Simulation summary

interstitial H near the interface of Al2SiO5 on GaN(0001), 1.8 Å into the GaN from interface 1, the Ga face, (0001), of GaN against Al2SiO5, bonded to 1 N at charge +1, bonded to 1 Ga at charge -1 by HSE06 (remark: one site in one model; its depth differs with its charge; this method missed its lab check) => transition level above valence band of GaN (+1/-1) 2.69 eV, transition level below conduction band of GaN (+1/-1) 0.52 eV, transition level above valence band of amorphous Al2SiO5 (+1/-1) 3.48 eV, transition level below conduction band of amorphous Al2SiO5 (+1/-1) 2.24 eV
F on N's site with added H near the interface of Al2O3 on GaN(0001), 6.2 Å into the GaN from interface 1, the Ga face, (0001), of GaN against Al2O3 by HISS (remark: one site in one model; a metastable level in HSE06; its depth differs with its charge; the same calculation in HSE06 missed its lab check) => transition level above valence band of GaN (+3/+2) 2.98 eV, transition level above valence band of GaN (+2/+1) 0.41 eV
O-vacancy defect near the interface between SiO2 and GaN(1-100), 4.5 Å into the amorphous SiO2 from interface 1, at a site bonded to 2 Si by r2SCAN (remark: one site in one model; one charge is only metastable; the same calculation in HSE06 missed its lab check) => transition level above valence band of GaN (+1/0) -0.08 eV
N dangling bond backed by two Si, with the N replaced by Se, near the interface of Si3N4 on polar GaN, 2.5 Å into the amorphous Si3N4 from interface 2, the N face, (000-1), of GaN against Si3N4 by HISS (remark: one site in one model; the same calculation in HSE06 missed its lab check) => transition level above valence band of GaN (+2/+1) 1.74 eV, transition level above valence band of GaN (+1/0) 2.02 eV